Computed values

* In vacancy decorated with 2 H atoms near the amorphous HfO<sub>2</sub>/amorphous In<sub>2</sub>O<sub>3</sub> interface, 0.8 Å from interface 1 on the amorphous In<sub>2</sub>O<sub>3</sub> side: HISS (remark: one site in one model; includes a wider rearrangement of the stack; not checked against measurements) energy released on binding 2 free H atoms, for E<sub>F</sub> = E<sub>VBM</sub> of amorphous In<sub>2</sub>O<sub>3</sub> 12.03 eV, E<sub>B</sub> (positive = exothermic binding) from 2 atomic H, midgap E<sub>F</sub> in a-In<sub>2</sub>O<sub>3</sub> 9.16 eV